Simulation summary

Compound  System  Method  Remark  Result
(501)[010] symmetric tilt grain boundary in θ-CuAl2  -  RPBE  not checked against measurements  grain boundary energy 0.391 J/m^2
α-cristobalite SiO2(101) surface with a single-silanol density of 4.9 nm⁻²  reaction O-HfCl3* + NH3 → O-HfCl2(NH2)* + HCl (co-reactant's ligand exchange; following O-H* + HfCl4 → O-HfCl3* + HCl; the grafted Hf is bonded to one O and one OH of the surface), slab model with a 1.63 nm² lateral cell  rev-vdW-DF2//r2SCAN+rVV10  r2SCAN+rVV10 missed its lab check on barriers; the saddle may be that of another motion  activation energy from the adsorbed state 1.77 eV; transition state energy with respect to the isolated reactants 0.63 eV; activation energy of the reverse reaction starting from the adsorbed products 0.11 eV; overall activation energy, largest rise from any state to a later one, with desorption included 1.99 eV
gas-phase dissociation Al(vinyl)2 → Al(vinyl) + C2H3  -  PBE0-D3(BJ)//ωB97X-D3(BJ)  not checked against measurements  BDE at 0 K 2.32 eV
InGaZnO4 in the amorphous state  O atom (bonded to 1 In and 2 Ga at 1.84 to 2.22 Å), sample 7, generated by quenching, no defect introduced  HSE06 on r2SCAN geometries  such values missed their lab check; a learned potential made the glass  ¹⁷O quadrupole coupling C_Q (eQV_zz/h) 5.28 MHz